Calculated properties

## Fr$_{2}$O$_{4}$TaTl in Imm2, neutral Tl vacancy defect, simulation box of 32 atoms
r2SCAN0 results
theoretical occupied-unoccupied gap: 2.544 eV
net spin magnetisation per cell: 1 Bohr magnetons
largest local spin magnetic moment μ$_{spin}$: 0.345 Bohr magnetons

## AlBBaF$_{2}$O$_{3}$ in P6$_{3}$/m, neutral Al vacancy defect, simulation box of 48 atoms
DD-r2SCANH results
theoretical occupied-unoccupied gap: 5.159 eV
net spin magnetisation per cell: 3 Bohr magnetons
largest local spin magnetic moment μ$_{spin}$: 0.635 Bohr magnetons

## AsGaInSb in I2$_{1}$2$_{1}$2$_{1}$
DFT-r2SCAN results
theoretical occupied-unoccupied gap: 0.000 eV

## Bi$_{2}$Sb$_{2}$Se$_{3}$Te$_{3}$ in C2/m, neutral Te vacancy defect (6-fold site), simulation box of 30 atoms
HSE06+D3(BJ) results
theoretical occupied-unoccupied gap: 0.116 eV

## LaP$_{2}$Sb in Cm, Ba dopant on a La site, x_Ba = 25%
DFT-HSE06 results
theoretical occupied-unoccupied gap: 0.000 eV

## BaSrW2O8 in I-4m2, neutral O vacancy (site 1 of 2), 36-atom cell
rev-vdW-DF2 results
theoretical occupied-unoccupied gap: 2.126 eV

## HINa$_{2}$S in P2$_{1}$/m, Cl dopant on a S site, on 1 of 8 sublattice sites
DFT (LDA) results
theoretical occupied-unoccupied gap: 0.886 eV

## BMg$_{3}$N$_{3}$ in P4/mmm, Ga dopant on a B site, on 1 of 8 sublattice sites
DD-PBE0 results
theoretical occupied-unoccupied gap: 1.522 eV